Simulation summary

With PBEsol + non-self-consistent spin-orbit coupling on rescaled r2SCAN geometries, we obtain for a free-standing 0.69 nm thick (100) film of NbAs (space group #109) (4 atomic layers thick, top surface covered by an ordered fluorine overlayer at 2.4 atoms nm⁻², T = 300 K, current ∥ [010]) (remark: not checked against measurements; a slightly lower magnetic state may exist) a ballistic conductance normalised to width of 3.12 G₀/nm, a G_ballistic/A of 0.351 ×10¹⁵ S/m², an area-normalized ballistic conductance relative to bulk of 7.56 and a fraction of bulk conductivity at the same constant scattering time of 3.81.

With DD-PBE0 on HSE06 geometries, we obtain for the point defect Pt_{Al} in sapphire (Al₂O₃) (charge -2, spin 1/2, about C1 symmetry, nucleus: Pt with 3 O at 2.01 to 2.12 Å, part of the defect and with the most spin) (remark: transition-metal guests' couplings missed their lab check; this charge is never the stable one; much of the isotropic part may be the PAW potential's error; the orbital term is left out, and may be large) an isotropic ¹⁹⁵Pt hyperfine coupling constant A_iso of 144 MHz.

With rev-vdW-DF2//r2SCAN+rVV10, we obtain for the reaction Zr* + 4 F* + Hhfac(g) → Zr vacancy + ZrF3(hfac)(g) + HF(g) at a top Zr atom (originally bonded to 6 F; already out on the surface, 6.4 Å from its lattice site) on fluorinated monoclinic ZrO2(-111), with 18.0 F per nm² (in a rebuilt form of the surface, 1.33 nm² cell) (remark: r2SCAN+rVV10 missed its lab check on which materials etch; the surface has many rebuilt forms, and lower ones may exist; the surface is metastable, as it has a lower form) a ΔE_rxn per atom removed (overall reaction) of 2.03 eV.

With HISS, we obtain for an N vacancy close to the SiO₂/Al₀.₂₅Ga₀.₇₅N interface for the two polar orientations of Al₀.₂₅Ga₀.₇₅N (5.9 Å into the Al0.25Ga0.75N from interface 2, the N face, (000-1), of Al0.25Ga0.75N against SiO2, total charge +1, reaction: the N vacancy + H2 → 2 H on its cations) (remark: one path at one site in one model; the H2 is bound to the site; the start is hardly a minimum; not checked against measurements) a forward reaction barrier of 0.04 eV and a ΔE = E_final − E_initial of -2.42 eV.